Simulation summary

At the r2SCAN level, ScGa5B6O18 (space group P-3, #147) shows a volume per atom of 8.8 A^3/atom.
At the r2SCAN level, Pd2YPr (space group Pmmn, #59) shows a ρ_calc of 7.79 g/cm³, an energy relative to the most stable decomposition products of 6 meV per atom and a density of states at the Fermi level of 0.62 per eV per atom.
According to r2SCAN, Si: silicon with 2 O and 1 S added, and 1 Si removed, in charge state +2, structure bd18d5 has an E − E_initial of -0.74 eV.
According to a learned potential, on slabs that it relaxed and DFT didn't, La2TeF4 (space group R-3m, #166) has a weighted surface energy ⟨γ⟩ from the Wulff construction (slabs optimised with an ML potential, not with DFT) of 0.75 J/m2, a relative area of the predominant {hkl} family on the equilibrium crystal shape (ECS), from MLIP-optimized slabs without DFT reoptimization of 48 %, a flatness of the Wulff polyhedron based on surface slabs relaxed only with a machine-learned force field of 1, an elongation of the Wulff polyhedron based on surface slabs relaxed by a machine-learned force field instead of DFT of 1.19 and a sphericity of the equilibrium crystal shape from slabs relaxed with a machine-learning potential rather than DFT of 0.93.
According to G₀W₀@r²SCAN (with r²SCAN's spin-orbit coupling added), MoNaKO4 (space group C2/m, #12) has a calculated lowest direct energy gap at the G0W0 level including spin–orbit interaction of 7.48 eV and a calculated minimum direct gap minus fundamental gap from G0W0 with spin-orbit coupling of 0.17 eV.
At the r2SCAN level, the (110) surface of AlPdAcSi2 (space group I4mm, #107) shows a γ_surf of 1.05 J/m2.
At the r2SCAN level, SrLa3Ga6 (space group Amm2) shows a formation enthalpy of -0.72 eV/atom.
According to r2SCAN, the (100) surface of V-phase AlSc2Si2 has a γ_surf of 1.40 J/m2.
At the VASP (r²SCAN) level, Cd-doped GaP (8×10¹⁶ cm⁻³) under +0.5% strain shows a dopant ionisation energy of 66.1 meV and an impurity freeze-out temperature of 202 K.
At the r2SCAN level, Zr2CuGa5 (space group I4/mmm) shows a magnetic moment of 0.00 Bohr magnetons per atom.
According to r2SCAN, Pt5GaP (space group P4/mmm) has a magnetic moment of 0.00 Bohr magnetons per atom.
At the r2SCAN level, ThCr2Si2-type Co2SmSi2 (remark: 4f moments left out) shows a magnetic moment of 0.00 Bohr magnetons per atom.
According to r2SCAN, Pt2PrH2 (space group P6/mmm, #191) (remark: 4f moments left out) has a magnetic moment of 0.00 Bohr magnetons per atom.
At the r2SCAN level, GaZrSb (space group I4/mmm, #139) shows a formation enthalpy of -0.54 eV/atom.
At the VASP (PBEsol) level, GaSb co-doped with 10^19 cm⁻³ Mg and 10^17.5 cm⁻³ O and grown at 550 °C with an anion share of 0.5 (remark: in holes, at the solubility limit) shows a base-10 logarithm of the doping limit per cm³ of 19.27.
According to r2SCAN, RhZrSi (space group Pnma, #62) has a magnetic moment of 0.00 Bohr magnetons per atom.
At the r²SCAN+rVV10 level, AlB2-type thorium disilicide shows a bulk modulus of 117 GPa, a shear modulus G of 54 GPa and a Young's modulus E of 139 GPa.
According to our DFT code (PBEsol), SiC: 4H-SiC with 1 B, 2 C and 1 N added, and 1 Si removed, in charge state +1, structure 5489c9 has an E − E_initial of 0.16 eV.
According to r²SCAN+rVV10, AcNaTe2 (space group R-3m, #166) has a formation enthalpy of -1.66 eV/atom.
At the DFT code (PBE) level, Pd3In/Rh(111) at +1.5% strain, 170 °C shows a lowest exchange energy Eex with the second layer of 0.59 eV, a νM–CO (atop) of 426 cm⁻¹, an adsorbate desorption temperature of 406 K and a fractional coverage of CO of 0.50 ML.
At the PBE level, PtLaCa2 (space group Pnma, #62) shows a volume per atom of 31.7 A^3/atom.
According to our DFT code (LDA), the TaC/AlN/GaN heterostructure at +0% strain with 12 monolayers of AlN and In in atomic layer 2 of the channel (remark: planes in order from the GaN) has a two-dimensional carrier density n2D of 25.0 10¹²/cm², a mean barrier height ⟨ΦB⟩ of 2.13 eV, a smallest out-of-plane buckling of a nitride atomic layer of 0.54 Å, a 2DEG depth z_2DEG of 3.44 Å and an intersubband energy separation ΔE of 0.846 eV.
At the r²SCAN+rVV10 level, YAuS2 (space group P63/mmc) shows a volume per atom of 26.3 A^3/atom.
According to HSE06, ordered Ge0.1Si0.9C (space group Cm, #8) has a calculated bandgap of 3.11 eV.
According to r²SCAN+rVV10, CuGeCl3 (space group R3) has a magnetic moment of 0.00 Bohr magnetons per atom.
At the r²SCAN+rVV10 level, the (10-17) surface of CdCl2-type cadmium dibromide shows a γ_surf of 0.23 J/m2.
According to B3LYP-D3(BJ) saddle energies with OrbMol vibrations in transition-state theory and a hole-coating simulation, (dimethylamino)dimethylgermane at 350 °C has a base-10 logarithm of the exposure in Pa·s needed to coat the hole of 1.98.
According to r2SCAN, Ni2TaAl (space group Fm-3m) has a ρ_calc of 10.34 g/cm³, an energy relative to the most stable decomposition products of 13 meV per atom, a cohesive energy of 5.69 eV/atom and a density of states at the Fermi level of 0.51 per eV per atom.
At the VASP (PBEsol with hybrid band edges) level, MoSe2:Ta (10% WSe2, [Ta] = 10^20.65 cm⁻³, growth temperature 1100 °C, anion share 0.5) shows a log10 of the p-type carrier density in 1/cm³ of 20.65, an acceptor level EA of 0.162 eV, a log10 of the solid solubility limit in atoms/cm³ of 20.78 and a chemical-potential supersaturation of -0.0842 eV.
According to r²SCAN+rVV10, niobium dioxide bromide (NbO2Br) (space group Cmcm, #63) has a magnetic moment of 0.00 Bohr magnetons per atom.
According to r²SCAN+rVV10, ordered Hg0.5Cd0.5O (space group C2/m, #12) has a formation enthalpy of -0.89 eV/atom.
According to our DFT code (r²SCAN), CdTe, doped with 10^18.3 cm⁻³ Li, grown at 1000 °C with anion share 0.3 (remark: in holes, at the solubility limit) has a base-10 logarithm of the doping limit per cm³ of 19.10.